According to DFT-PBEsol, TlRh₂Nb₂Sb [I4̄2d, no. 122] has a Debye temperature from elastic wave velocities of 305.5 K.
At the DFT-PBEsol level, Pb₂CdMgCs₄ [C2/m, no. 12] shows a Debye temperature from elastic wave velocities of 92.58 K.
According to DFT-r2SCAN, PtRh3Al [Imm2] has a Debye temperature from elastic wave velocities of 378.9 K.
At the DFT-PBEsol level, InTi₂Si [P4/mmm, no. 123] (at the lattice parameters of Ti₂InGa) shows a Debye temperature from elastic wave velocities of 336.6 K.
According to DFT-HSE06, RuTaGe [P6̄m2, no. 187] has a Debye temperature from elastic wave velocities of 373.1 K.
At the DFT-PBEsol level, Cu₂CaCs₂S₄ [C2/m, no. 12] shows a Debye temperature from elastic wave velocities of 233.5 K.
At the DFT-r2SCAN level, CsBe4As3 [P4/mmm] shows a Debye temperature from elastic wave velocities of 362.5 K.
At the DFT-PBEsol level, ZnHgCd₂SeTe₃ [Pmm2, no. 25] shows a Debye temperature from elastic wave velocities of 169.7 K.